DFT results

Q: What does DFT (PBEsol) give for the neutral point defect V_Y in alpha-yttrium dicarbide (24-atom cell, C-rich growth conditions)?
A: The formation energy is 4.7 eV.

Q: What does r2SCAN meta-GGA give for the neutral point defect V_Ga in Li3Ga2 (R-3m, rhombohedral) (35-atom cell, Ga-rich growth conditions) (remark: doubtful: it includes the strain energy of another functional's geometry)?
A: The formation energy is 1.4 eV.

Q: What does SevenNet-l3i5 (machine-learned potential) give for the neutral point defect V_Nb in ordered Ta0.5Nb0.5C (R-3m, rhombohedral) (vs. pure elements, 28 atoms/cell)?
A: The formation energy is 3.8 eV.

Q: What does AM05 give for the neutral point defect V_Ge (next to 2 Ge and 2 Sn) in ordered Sn0.125Si0.375Ge0.5 (Pm, monoclinic) (vs. pure elements, 32 atoms/cell) (remark: doubtful: it includes the strain energy of another functional's geometry)?
A: The formation energy is 1.1 eV.

Task: estimate the MACE-MPA-0 (machine-learned potential) result for the neutral point defect V_Ga in L12 LuGa3 (32-atom cell, Ga-rich growth conditions).
Answer: formation energy 1.0 eV

Q: What does DFT (PBE) give for the neutral point defect V_Ge in ordered TiSi0.5Ge0.5 (C2/m, monoclinic) (vs. pure elements, 32 atoms/cell)?
A: The formation energy is 2.0 eV.

Q: What does PBE+D3(BJ) give for a neutral S vacancy (site 3 of 7) in W4S7Te (P3m1) (36-atom cell, from the pure elements)?
A: The formation energy is 3.6 eV.

Task: estimate the DFT (PBE) result for the neutral point defect V_Zn (next to 3 S and 1 Se) in Cd3Zn2S4Se (Cm, monoclinic) (vs. pure elements, 30 atoms/cell).
Answer: formation energy 3.5 eV

Task: estimate the PBE+D4 result for a neutral In-on-As antisite (next to 4 In) in In2GaPAs2 (P3m1) (24-atom cell, from the pure elements) (remark: doubtful: it includes the strain energy of another functional's geometry).
Answer: formation energy 1.8 eV

Q: What does r2SCAN+rVV10 give for the neutral point defect V_Ge in CaCl2-type germanium dioxide (in-plane strain: -1% biaxial, plane: (100), cell size: 24 atoms, μ_Ge at the Ge-rich limit) (remark: doubtful: it includes the strain energy of another functional's geometry)?
A: The formation energy is 12.5 eV.

Q: What does DFT (PBE) give for the neutral point defect O_i in ordered Hf0.5Ti0.5Se2 (P-3m1, trigonal) (vs. pure elements, 24 atoms/cell) (remark: doubtful: it includes the strain energy of another functional's geometry)?
A: The formation energy is -0.6 eV.

Task: estimate the DFT (PBEsol) result for the neutral point defect V_As (next to 1 Al and 3 In) in InGa2Al2As5 (Cm, monoclinic) (vs. pure elements, 30 atoms/cell).
Answer: formation energy 1.9 eV